Simulation summary

## orthorhombic Au4In3Si (Pmm2)
r²SCAN results
ε′(633 nm): -27
ε″(633 nm): 24

## orthorhombic Sc2ZrZn2 (Cmcm)
r²SCAN results
volume dependence of the magnetic moment, ∂ln m/∂ln V: 2.05
bulk modulus (K): 84.6 GPa

## cubic Cs2ReCl6 (cesium hexachlororhenate) (Fm-3m)
HSE results
calculated Eg^dir: 3.09 eV

## Pd5AgAs (P4/mmm)
r²SCAN results
bulk modulus B: 153 GPa

## hexagonal La2Mg6Ag3 (P-62m)
r²SCAN results
La 5d electron count per atom (filled states): 2.5
centroid of the occupied La 5d PDOS (EF = 0): -1.42 eV
La 4f electron count per atom (filled states): 0.1
centroid of the occupied La 4f PDOS (EF = 0): -1.18 eV
Ag 4d electron count per atom (filled states): 9.8
centroid of the occupied Ag 4d PDOS (EF = 0): -5.22 eV

## monoclinic BaCa2Zn2 (P21/m)
r²SCAN results
Ba 5p electron count per atom (filled states): 6.0
centroid of the occupied Ba 5p PDOS (EF = 0): -14.27 eV
Zn 3d electron count per atom (filled states): 10
centroid of the occupied Zn 3d PDOS (EF = 0): -7.16 eV

## trigonal CsMnSbCl6 (P312)
r2SCAN+U+rVV10 results
mean atomic volume: 33.5 A^3/atom

## orthorhombic PtSnS (Pca21)
HSE results
calculated Eg^dir: 1.23 eV
calculated electronic band gap Eg with SOC included: 1.03 eV
calculated SOC-corrected minimum direct gap: 1.22 eV

## monoclinic La3YP4 (P2/c)
r2SCAN+rVV10 results
ρλ along the worst axis: 624 ×10⁻¹⁶ Ω m²

## tetragonal Rb4MnSbCl12 (P4/mmm)
r2SCAN+U+rVV10 results
maximum spin moment within an atomic sphere: 3.76 μ_B

## monoclinic C15H10F5NO (Cc)
r2SCAN+rVV10 results
electron effective mass mn* (density of states): 15 m_0
effective density of states for electrons at T = 300 K: 1.5e+21 per cm³
spacing of the two lowest CBs: 0.00 eV
mh*: 13 m_0
valence band DOS mass: 6.7 m_0
effective DOS Nv (T = 300 K): 4.4e+20 per cm³

## monoclinic Sr2Zn(BO3)2 (C2/m)
r²SCAN results
elastic stiffness constant C46: 10.0 GPa